First-principles data

Within DFT (PBEsol), Ti3Mo2Ni (space group P4/mmm) is found to have a formation energy of -0.2 eV/atom.
Nb5Ir (space group Cmmm) was studied in HSE06 hybrid DFT, where its calculated Eg equals 0.0 eV.
Within SevenNet-0 (machine-learned potential), RuMn5 (space group Cmmm) (remark: doubtful: it relaxed to a cell whose proportions differ from the given one's by over 8%; without LO-TO splitting) is found to have a maximum zone-center phonon frequency (no LO-TO splitting) of 300 cm⁻¹.
Cu2NiRh (space group Fm-3m) was studied in HSE12, where its calculated Eg equals 0.0 eV.
Zr3SeS (space group Cmcm) was studied in DFT (PBEsol), where its lowest zone-centre optic mode frequency (negative when imaginary) equals 89.10 cm⁻¹.
Within HSE06 hybrid DFT, RhAg4 (space group I4/m) (+2.4% uniaxial strain along [001]) (remark: without LO-TO splitting) is found to have a maximum zone-center phonon frequency (no LO-TO splitting) of 167 cm⁻¹.
Within r2SCAN+SOC, RhIrSr2N2 (space group Pmmm) is found to have a calculated Eg of 0.0 eV.
Cu2Al7 (space group P-31m) was studied in DFT (PBEsol), where its bulk elastic modulus equals 85 GPa.